α-cristobalite SiO2(101) with 4.9 Cl per nm², reaction Cl* + BuSH → SBu* + HCl (BuSH = butanethiol), 1.63 nm² cell
functional: ωB97M-V//r²SCAN+rVV10
remark: r2SCAN+rVV10 missed its lab check on barriers
ΔE‡ (from the adsorbed state): 1.52 eV
E_TS − E(separated reactants): 1.04 eV

Si(001)-(2×1) with all other surface sites capped by H, reaction SnH4(g) → SnH3* + H* (dissociative adsorption; SnH3 goes to the Ge atom and H to the Si atom) at the two atoms of one dimer (bare Si and bare Ge), 2.36 nm² cell
functional: HSE06-D3(BJ)//r²SCAN+rVV10
remark: r2SCAN+rVV10 missed its lab check on barriers
transition-state energy relative to the adsorbed state: 0.11 eV
saddle-point energy relative to the separated reactants: -0.70 eV
E_a,rev: 1.92 eV
overall energy barrier (largest rise from any state to a later one): 0.11 eV

Si(100)-(2×1) slab fully H-capped at the dimers, one H per dimer atom, etch step H2O2(g) → H2O (near the surface, with no covalent bond to it) + O (on its neighbour Si and the site's own Si), with the surface's Si-Si (the named bond) parted (the first reaction of H2O2 near the Si-Si back bond of (*Si)2Si(OH)2; once the site has reacted with 1 H2O), 1.18 nm² cell
functional: r²SCAN+rVV10
remark: this method missed its lab check on barriers; another bond may react more easily
ΔE‡ relative to the adsorbed state: 0.68 eV
transition-state energy vs. reactants at infinite separation: 0.08 eV
reverse reaction barrier: 5.88 eV

(2×2) oxygen-covered Ru(0001) surface at 1/4 monolayer coverage in hcp sites, reaction H2 → H* + H* (dissociative adsorption), 1.01 nm² cell
functional: r²SCAN+rVV10
remark: this method missed its lab check on barriers
transition-state energy relative to the adsorbed state: 0.09 eV
saddle-point energy relative to the separated reactants: -0.61 eV
E_a,rev: 0.12 eV